Simulation summary

Task: estimate the PBE result for CsTl(BF4)2 [I-4m2].
Answer: formation energy -2.8 eV per atom

Task: estimate the r2SCAN result for Cs2(AsF6)F [P4/nmm].
Answer: density 3.71 g/cm³, energy above competing phases 106 meV/atom and cohesive energy 3.64 eV/atom

Task: estimate the r2SCAN result for Eu2PdTl [P4/mmm].
Answer: density 9.45 g/cm³, energy above competing phases 53 meV/atom, cohesive energy 3.20 eV/atom and states at Fermi level 0.93 per eV per atom

Q: What does r2SCAN give for YCuBi2 [P4/nmm]?
A: The formation energy is -0.5 eV per atom.

Q: What does HSE06 with spin-orbit coupling give for CsMg2Zn2P3 [P4/mmm]?
A: The theoretical band gap is 0.3 eV.

Task: estimate the HSE06 result for CaBeB2C [Pnma].
Answer: theoretical band gap 0.2 eV

Q: What does r2SCAN+U give for CoMnF6 [C2/c]?
A: The formation energy is -2.4 eV per atom.

Q: What does LDA give for KCu4AsSe [R3m]?
A: The magnetic moment is 0.0 μB per atom.